crystal, space group, system, method, remark, result
GaFCl2⁺ → F⁺ + GaCl2 in the gas phase, -, -, ωB97M-V//ωB97X-D3(BJ), not checked against measurements, energy of dissociation at 0 K 10.87 eV
substitutional defect P_Se in an unsupported 1T-HfSe2 sheet one monolayer thick, -, -, HSE06 hybrid DFT, depends on the cell's size; not checked against measurements, formation energy when neutral (from black P and solid Se) 2.45 eV
Mo3Si, Pm-3n, "O trapped at a vacancy of Si, O next to 4 Mo, one Mo atom moved from its own site to a site of Si, including the vacancy's formation, O taken from H2O with release of H2, removed Si referred to the pure element", PBEsol on rescaled r²SCAN geometries, not checked against measurements, solution energy E_sol excluding zero-point energy 4.87 eV; solution energy E_sol with r²SCAN ZPE 4.66 eV
monoclinic zirconium(IV) oxide, -, "N–vacancy defect pair (N_O–V_O), charge state -1, at the O site coordinated by 4 Zr at 2.15–2.27 Å", r2SCAN meta-GGA, such values missed their lab check, "initial-state O 1s core-level shift ΔEB with respect to the perfect crystal for the atom at 2.8 Å from the defect centre -0.14 eV; initial-state ΔEB(O 1s), defective minus perfect crystal, for a single atom 2.9 Å from the defect centre (lower signed value of 2 site types there) -0.32 eV; initial-state O 1s core-level binding energy shift relative to the pristine crystal for an atom 2.9 Å from the defect center (higher value of 2 inequivalent site types at that distance) -0.11 eV; initial-state ΔEB(O 1s), defective minus perfect crystal, for a single atom 3.0 Å from the defect centre (lower signed value of 2 site types there) -0.16 eV; initial-state O 1s core-level binding energy shift relative to the pristine crystal for an atom 3.0 Å from the defect center (higher value of 2 inequivalent site types at that distance) -0.03 eV; initial-state O 1s core-level shift ΔEB with respect to the perfect crystal for the atom at 3.1 Å from the defect centre -0.19 eV"